Computed values

the aqueous cleavage of the Si-O bond of Si(OH)3-OSi(OH)3 (a cluster model of SiO2) by OH⁻, no further explicit waters, etchant at 1 mol/L, associative path by ωB97M-V/C-PCM//B3LYP-D4 (remark: this method missed its lab check; with so few waters the separated reactants lie too high, so the etchant seems too reactive) => ΔG(separated reactants → reactant complex) at 25 °C -91.3 kJ mol⁻¹, activation free energy ΔG‡ from the isolated reactants to TS1 at 25 °C (H transfer with formation of the Si-O bond) -50.6 kJ mol⁻¹, ΔG(separated reactants → intermediate adduct) at 25 °C -78.5 kJ mol⁻¹, G(TS2) − G(separated reactants) for the Si–O bond-breaking step at 25 °C -57.4 kJ mol⁻¹, free energy of the product complex with respect to the isolated reactants at 25 °C -77.4 kJ mol⁻¹
vacuum-separated Hf₀.₅Zr₀.₅O₂ (100) slab containing 8 cation planes and constructed from the tetragonal structure (space group P42/nmc), indexed on a 3.6 × 3.6 × 5.2 Å cell, Hf and Zr in alternate planes, at +3% biaxial strain, bare by HSE06 on r2SCAN+rVV10 geometries (remark: not checked against measurements; it may have no barrier to the lower form; only metastable) => surface formation energy (mean of both faces, relative to the equally strained crystal) 1.6 J/m², energy relative to the unstrained bulk monoclinic (P21/c) phase 640.8 meV per cation, magnitude of the vacuum-level offset between the two faces 0.00 eV
the aqueous cleavage of the Si-O bond of SiF3-OB(OH)2 (a cluster model of borosilicate glass) by acid hydrolysis with H3O⁺, 3 further explicit waters, etchant at 1 mol/L, associative path by ωB97M-V/SMD//B3LYP-D4 (remark: this method missed its lab check; a lower path may exist; probably too high, as the hydronium must stay beside the bond) => effective activation Gibbs energy at 25 °C (maximum rise above the lowest preceding minimum, reactants included) 65.4 kJ mol⁻¹, decadic logarithm of the Eyring–Polanyi rate per bond in s⁻¹ at 25 °C with etchant at 1 mol dm⁻³ 1.3, decimal logarithm of the second-order Eyring rate coefficient per bond in dm³ mol⁻¹ s⁻¹ at 25 °C and infinite dilution 1.3
cleavage of the Si–N bond by aqueous HF₂⁻ in the Si(NH₂)₃-NHCH₃ cluster model of SiCN, 3 further explicit waters, etchant at 1 mol/L, associative path by PBE0-D3(BJ)/SMD//B3LYP-D4 (remark: this method missed its lab check) => ΔG(separated reactants → reactant complex) at 25 °C 2.9 kJ mol⁻¹, free energy of the Si–F bond-forming transition state TS1 relative to the isolated reactants at 25 °C 31.0 kJ mol⁻¹, ΔG(separated reactants → intermediate adduct) at 25 °C -25.7 kJ mol⁻¹, G(TS2) − G(separated reactants) for the Si–N bond-breaking step at 25 °C -4.7 kJ mol⁻¹, free energy of the product complex with respect to the isolated reactants at 25 °C -47.6 kJ mol⁻¹
Ge substituting for S in free-standing monolayer 2H-MoS₂ by dielectric-dependent range-separated hybrid r2SCAN (remark: such values missed their lab check) => (-2/-1) defect level above the top of the valence band 2.60 eV, (-2/-1) defect level below the bottom of the conduction band 0.16 eV, (-1/-2) charge transition level relative to the vacuum level -4.06 eV
SiHCl₃ adsorbed on Ru(0001) precovered with 1 ML H in fcc hollows, coverage 0.99 per nm², intact by rev-vdW-DF2 (remark: not checked against measurements) => Ead (negative values indicate attraction to the surface) -0.35 eV
W (110), bare, tricarbonyl(cycloheptatriene)molybdenum adsorbed on a full inhibitor layer of acetylacetone (enol) (bound by Hacac → C5H7O2* + ½ H2; 2.7 per nm²), 1.48 nm² cell, gas at 10 Pa by transition-state theory on rev-vdW-DF2//r2SCAN+rVV10 (remark: not checked against measurements; with estimated vibrations) => log₁₀ of the equilibrium fractional surface coverage of the undissociated molecule at 250 °C, reactions excluded -9.7
MgSiO₃ (amorphous), reaction Mg-O + HF → Mg-F + H-O of one molecule with one Mg-O bond, at one 3.05 Å bond picked as typical, with the attacked Mg bonded to 5 O, and the leaving O to 2 Si at angles of 77° and 149° to the bond, with the molecule beside it, before it reacts by r2SCAN+rVV10 (remark: a learned potential made the glass; other bonds change too) => net charge on the attacked Mg by Bader partitioning 1.71 e, partial charge (Bader) on the leaving O -1.63 e, Bader charge on the F atom of the molecule -0.81 e, Bader charge on the transferred H atom 0.72 e
gaseous Sn(NHMe)4, name: tetrakis(methylamido)tin by ωB97X-D3(BJ) => Sn–N distance (center to ligand) 2.009 Å, N-Sn-N bond angle (min.) 103 degrees, θ_max(N–Sn–N) 123 degrees
amorphous In-Ga-Zn oxide (In:Ga:Zn = 3:1:1), O atom (neighbours In at 2.03 Å (which has 4 O), In at 2.08 Å (4 O), In at 2.16 Å (6 O); 3.47 Å from the defect) at an O vacancy (charge +1; the missing O was bonded to 3 In and 1 Ga; nearest metals Ga at 1.7 Å, In at 2.2 Å, In at 2.5 Å, In at 2.9 Å and In at 3.4 Å) by HSE06 on r2SCAN geometries (remark: a learned potential made the glass; this form is never the stable one in HSE06) => s contribution to the local spin moment in the PAW sphere 0.006 electrons, np↑ − np↓ within the atomic PAW sphere 0.062 electrons
intermediate in the gas-phase ligand-exchange reaction MoI₄ + AlH₃ → MoHI₃ + AlH₂I, triplet, with both the old and the new bonds, off the path by ωB97X-D3(BJ) => S − ΣS(free reactants) at 298 K, 1 bar -135.7 J/(mol K), r(Mo–Al) for the extra bond linking the two reactants 2.98 Å, Mayer bond index of the additional Mo–Al bond joining the two reactants 0.25, Hirshfeld charge of the first reactant fragment 0.12 e, net spin population (α − β) on the first reactant moiety 1.97
encounter complex of W(CO)₅ and HI en route to the oxidative-addition product WHI(CO)₅ in the gas phase, singlet by r2SCAN-D4//ωB97X-D3(BJ) (remark: not checked against measurements) => 298 K enthalpy referenced to the isolated reactants -74.3 kJ mol⁻¹